Calculated properties

Formula & Space group & Case & Theory & Remark & Result \\
\hline
calcite-type VBO3 & - & temperature: 300, grain: 50, mass of: O, mass: 64.0 & Boltzmann equation in the hybrid HSE06, with O's mass set to 64 & without scattering by spins & b-axis lattice thermal conductivity κ_lat at 300 K with mass substitution on one element (HSE06, phonon BTE) 19.64 W/m-K; lattice thermal conductivity along the c axis at 300 K (BTE, HSE06) with the atomic mass of one element altered 19.35 W/m-K; mean LTC at 300 K and 50 nm grain size from BTE calculations with the HSE06 hybrid functional after changing one element's atomic mass 10.91 W/m-K \\
ZnAl2O4 spinel & Fd-3m, cubic & - & TASK & - & computed TASK band gap indirectness (E_dir − Eg) 0.00 eV \\
tetragonal Sr2GeO4 & I4/mmm, tetragonal & - & r²SCAN & - & formation energy from the elements -2.7 eV atom⁻¹ \\
monoclinic SrHfGeO5 & C2/c, monoclinic & element: O, hole: whole & r2SCAN, with a whole hole & - & position of the first maximum in the first derivative of the full-core-hole O K-edge XAS spectrum 532.4 eV; energy of the first absorption maximum at the oxygen K edge in the full-core-hole (FCH) approximation 533.1 eV; σ_abs at the first O K-edge XAS peak (FCH) 0.951 Mb; O K-edge XANES main peak position with a full core hole 537.6 eV \\
orthorhombic K2ZrO3 & Pnma, orthorhombic & - & r²SCAN & - & incompressibility 50 GPa \\
rhombohedral Na4Cu3FeO8 & R-3m, rhombohedral & - & r2SCAN+U with independent particles and r2SCAN+U's gap & - & difference in optical absorption threshold between polarizations 0.12 eV; ion-clamped dielectric constant within the independent-particle approximation (IPA) 7.13; α at λ = 589 nm 25.81 per μm; photovoltaic efficiency limit for an absorber thickness of 30 nm 9.47 % \\
orthorhombic K2CuNbSe4 & Fddd, orthorhombic & - & HSEsol, of the electrons alone, at long wavelengths & - & refractive index anisotropy (Δn) 0.341; index of refraction (n) 2.180 \\
ThCu2Si2 & I4/mmm & - & r2SCAN, at 300 K with vibrations & - & vibrationally corrected r²SCAN volume at 300 K 16.72 Å³/atom \\
TeOF2 & P21 & - & r2SCAN+rVV10 & - & D_calc 5.16 g/cm^3; energy above the convex hull of competing phases -6 meV per atom; E_coh 3.65 eV atom⁻¹ \\
orthorhombic Ba4GaSn3 & Pmm2, orthorhombic & - & r2SCAN+rVV10 & the magnetic order is undecided & site magnetic moment (max.) 0.10 μ_B; μ0M 0.02 T; abs((N_↑ − N_↓)/(N_↑ + N_↓)) at EF 40 % \\
TbAlSi2 & P-3m1 & (10-13) surface & r²SCAN & - & surface energy γ 0.9 J/m2 \\
monoclinic BaGaBi2 & C2/c, monoclinic & - & r²SCAN & - & average interband ε2 from 800 to 2500 nm 16.4; average 700–1350 nm optical absorption per particle volume for a small spherical nanoparticle in water 4.6 μm² per μm³; average 400–700 nm optical absorption per particle volume for a small spherical nanoparticle in water 12.7 μm² per μm³ \\